Computed values

According to r2SCAN+rVV10, AsF in Cmce has a net magnetic moment μ of 0.00 μB per atom.